DFT results

## H2O* ⟶ OH* + H* on a 15.8 nm⁻² Si-precovered, Si-terminated PtSi(011) surface (b < a < c), surface cell area 1.58 nm²
rev-vdW-DF2 results
remark: this method missed its lab check on clean surfaces' barriers; the surface itself rearranges; the search may have missed a lower arrangement of the layer
Ea from the adsorbed reactant: 0.12 eV
transition-state level on the energy profile, with the gas-phase reactant as zero: -0.17 eV
transition-state energy relative to that on the clean surface, both referenced to the gas phase: 0.06 eV

## the reaction Zr(C2H5)F3* → ZrF3* + C2H5* on Al-terminated D023-ZrAl3(110)
rev-vdW-DF2 results
remark: this method missed its lab check
Ea from the adsorbed reactant: 0.92 eV

## surface AlH(CH3)2 splitting into AlH(CH3) and CH3, all adsorbed, on Al/Ni-terminated NiAl(110) precovered with 7.5 Cl per nm², surface cell area 0.94 nm²
r2SCAN+rVV10//rev-vdW-DF2 results
remark: the same calculation in rev-vdW-DF2 missed its lab check on clean surfaces' barriers; the layer rearranges into a higher form than its reference, and a lower one may exist
Ea from the adsorbed reactant: 0.38 eV

## surface step SiI3N(CH3)2* → N(CH3)2* + SiI3* on molybdenum/silicon-terminated tetragonal MoSi2(110)
optB88-vdW//rev-vdW-DF2 results
remark: the same calculation in rev-vdW-DF2 missed its lab check
Ea from the adsorbed reactant: 1.10 eV
transition-state level on the energy profile, with the gas-phase reactant as zero: -1.81 eV

## reaction Ru(Me-amd)* → Ru(CH3NC(CH3)NCH2)* + H* on Al/Ru-terminated RuAl(110), Me-amd: N,N'-dimethylacetamidinate
RPBE//rev-vdW-DF2 results
Ea from the adsorbed reactant: 1.33 eV

## reaction Al(CH3CH(CH2)CH3)(Cp)* → Al(CH3CH(CH2)CH3)* + (Cp)* on Al/Cu-terminated θ-CuAl2(101)
RPBE//rev-vdW-DF2 results
Ea from the adsorbed reactant: 0.16 eV

## the reaction MoBr4* → MoBr3* + Br* on Si-terminated Mo3Si(110) precovered with 5.9 I per nm², 1.35 nm² cell
RPBE//rev-vdW-DF2 results
remark: an adsorbed state may be short-lived; the reactant is unbound in this method, so this means little
Ea from the adsorbed reactant: 1.33 eV

## the reaction HCN* → CH* + N* on Si/Ti-terminated Ti5Si3(0001)
RPBE//rev-vdW-DF2 results
remark: the program warned about an electronic state
Ea from the adsorbed reactant: 1.60 eV
transition-state level on the energy profile, with the gas-phase reactant as zero: -1.63 eV

## RuCl4(a) → RuCl3(a) + Cl(a) on the Ru(0001) surface with a preadsorbed boron density of 23.6 atoms/nm², surface cell area 1.02 nm²
rev-vdW-DF2 results
remark: this method missed its lab check on clean surfaces' barriers; the surface itself rearranges; a bond is so stretched that an adsorbate may be little more than its pieces; an adsorbed state may be short-lived; the layer has a lower arrangement that the search missed; the barrier may be far too high, as the path may not begin at the reactant's lowest pose; the layer rearranges into a higher form than its reference, and a lower one may exist; the search may have missed a lower arrangement of the layer
Ea from the adsorbed reactant: 0.50 eV

## reaction Ru(chd)(CO)* → Ru(chd)* + CO* on Ru/Si-terminated CsCl-type RuSi(110) precovered with 14.4 Si per nm², 0.97 nm² cell, chd: 1,3-cyclohexadiene
optB88-vdW//rev-vdW-DF2 results
remark: the same calculation in rev-vdW-DF2 missed its lab check on clean surfaces' barriers; the surface itself rearranges; the saddle has no imaginary mode on a rigid slab
Ea from the adsorbed reactant: 1.38 eV

## reaction Si3H8* → SiH3SiH2* + SiH3* on Ni-terminated δ-Ni2Si(100) (axes b < a < c) precovered with 2.9 CH2CHCH2 per nm², surface cell area 1.05 nm²
rev-vdW-DF2 results
remark: this method missed its lab check on clean surfaces' barriers; the layer rearranges into a higher form than its reference, and a lower one may exist; an adsorbate has partly split; it may split as it lands
Ea from the adsorbed reactant: 0.67 eV

## the reaction MoCp(CO)2(NO)* → Mo(CO)2(NO)* + (Cp)* on Mo(321) precovered with 10.8 NH per nm², 1.67 nm² cell
rev-vdW-DF2 results
remark: this method missed its lab check on clean surfaces' barriers; the surface itself rearranges; an adsorbed state may be short-lived; it may split as it lands; the barrier may be far too high, as the path may not begin at the reactant's lowest pose; only an estimate, as no saddle converged
Ea from the adsorbed reactant: 2.04 eV